Calculated properties

Within mBEEF, the point defect Snᵢ (q = 0) in PbCdSn₂Se₄ (space group No. 6) (32-site supercell, all Δμ = 0 relative to the elemental phases) (remark: doubtful: it includes the strain energy of another functional's geometry) is found to have a formation energy of 1.59 eV.
Within GGA-PBEsol, the (010) surface of HgZn₃SSe₃ (space group No. 8) (slab thickness = 6.0 Å) is found to have a calculated band gap of 1.56 eV.
Within HSE, the point defect P_Ga (q = 0) (site 2 of 5) in In₃Ga₅P₈ (space group No. 8) (48-site supercell) is found to have a calculated widest gap near the Fermi level of 0.490 eV and a calculated gap between filled and empty levels of 0.490 eV.
Within rVV10, the point defect Fe_Sb (site 2 of 4) in Sb₄Te₃ (space group No. 166) (substituted fraction x = 1/32) (remark: doubtful: the moment doesn't fit the electron count, so bands are partly filled on this k-mesh) is found to have a calculated gap between filled and empty levels of 0.000 eV.
Within HSE, VIr₃ (space group No. 194) (remark: doubtful: it includes the strain energy of another functional's geometry) is found to have a formation energy of -0.61 eV/atom.
The point defect Te_B in AlB2-type HfB₂ (space group No. 191) (substituted fraction x = 1/16) was studied in HSE, where its density of states within about 0.4 eV of the Fermi level equals 0.229 states/eV per atom.
Within r²SCAN, the point defect Al_Fe in FeAuZn (space group No. 129) (substituted fraction x = 1/8) is found to have a substitution energy of -0.56 eV.
A neutral Si-on-Pt antisite in Nb2PtSi2 (space group P4/mbm) (30-atom cell, from the pure elements) was studied in rev-vdW-DF2 (remark: doubtful: it includes the strain energy of another functional's geometry), where its formation energy equals 2.24 eV.